[DFT (r2SCAN)] TaMo3C2N2 (11-20) (space group P-6m2, hexagonal), film thickness 4.3 Å: surface energy σ = 3.14 J/m²
[DFT (PBEsol)] scheelite-type YVO4 (space group I41/a), neutral V-on-Y antisite, 24-atom cell: total magnetization of the cell = 2 μB
[DFT (r2SCAN)] InGa2Sb3 (010) (space group Cmc2_1, orthorhombic), film thickness 11.4 Å: surface energy σ = 0.42 J/m²
[hybrid DFT (HSE06)] Zr3FeCu (100) (space group C2/m, monoclinic), film thickness 11.8 Å: density of states within about 0.2 eV of the Fermi energy = 0.575 states/eV per atom
[DFT (r2SCAN)] Pd5Ni7, (100) thin film, approximately 12 Å in thickness, {10-12}-oriented in the parent hexagonal frame, platinum in place of the outermost palladium: workfunction = 4.90 eV
[DFT (LDA)] vacancy-ordered double perovskite cesium hexachlorotellurate (111) (space group Fm-3m, cubic), film thickness 12.0 Å: calculated direct gap Eg,dir = 2.770 eV
[DFT (LDA)] PdAu4 (space group I4/m) (remark: doubtful: it includes the strain energy of another functional's geometry): E_form = -0.04 eV per atom
[MACE-MPA-0 (machine-learned potential)] Ag3Sn (space group I4/mmm, tetragonal), neutral V(Ag) center (site 1 of 2), in the silver-rich limit, using a cell of 32 atoms: formation energy = 0.39 eV
[DFT (r2SCAN)] scheelite-type zirconium orthosilicate, vanadium substitutional on silicon, 1 in every 4 substituted: total magnetization of the cell = 1 μB, highest spin moment of any atom = 0.783 μB
[DFT (PBEsol)] TiAu3Zn2 (110) (space group P4/mmm, tetragonal), film thickness 10.8 Å: workfunction = 4.62 eV
[DFT (PBEsol)] triclinic CaGe2O5, As(Ge) center (site 3 of 3), 1 in every 8 substituted: ΔE_sub = 2.78 eV
[DFT (PBEsol)] KUF6 (11-20) (space group R-3, rhombohedral), film thickness 7.7 Å: ionization potential = 6.02 eV
[r2SCAN+rVV10] Mg2AgInS4 (space group I-42m, tetragonal), Ga(Mg) center, 1 in every 10 substituted (remark: doubtful: the moment doesn't fit the electron count, so bands are partly filled on this k-mesh): calculated largest energy gap near the Fermi level = 1.860 eV, calculated energy separation between the highest filled and lowest empty states = 0.000 eV
[DFT (r2SCAN)] corundum-type V2O3 (space group R-3c), H substituting for O, 1 in 24: lattice constant a = 4.988 Å, unit cell dimension c = 13.96 Å, ⟨d⟩ from the doped site to its 4 NNs = 2.038 Å, per-atom volume change ΔV/V0 = 0.176 %
[hybrid DFT (HSE06)] Mo2GaC (11-20) (space group R3m, rhombohedral), film thickness 9.0 Å: density of states within about 0.2 eV of the Fermi energy = 0.496 states/eV per atom
[N12] CoSi4 (space group I4/mmm), Pd substituting for Co, 1 in 5: ΔE_sub = 1.93 eV
[MACE-MPA-0 (machine-learned potential)] ScAu2Si (space group Cmcm, orthorhombic): E_form = -0.59 eV per atom
[DFT (PBEsol)] Chevrel phase CaMo6S8, I(S) center (next to 1 Ca and 3 Mo), I doping level: 6.25%: density of states within about 0.4 eV of the Fermi energy = 0.485 states/eV per atom
[DFT (r2SCAN)] Ag6AsPS6 (space group R3, rhombohedral): hole effective mass mh* harmonically averaged over directions = 0.567 m₀, energy of mixing ΔE_mix (reference states: Ag3AsS3 and Ag3PS3, both in space group R3c) = 0.144 meV/atom
[DFT (PBEsol)] Au2Cu3 (space group P4/m, tetragonal), Ag(Au) center, 1 in every 12 substituted: ΔE_sub = 0.29 eV
[DFT (PBEsol)] MgLaPt4Al2 (space group R-3m, rhombohedral), Cd(Al) center, 1 in every 8 substituted: ΔE_sub = 1.56 eV
[DFT (LDA)] MgCdTe2 (11-20) (space group R3m, rhombohedral), film thickness 9.2 Å (remark: doubtful: it includes the strain energy of another functional's geometry): surface energy σ = 0.40 J/m²
[DFT (r2SCAN)] CrRh2Sb (space group I4/mmm), Mn substituting for Cr, 1 in 8: ΔE_sub = -0.51 eV
[DFT (PBEsol)] Au4In3Sb3 (space group P3m1), (11-20) surface, 9.1 Å film: mean nearest-neighbour (NN) spacing = 2.749 Å, slab thickness between the outermost nuclei = 7.462 Å, smallest interatomic separation = 2.692 Å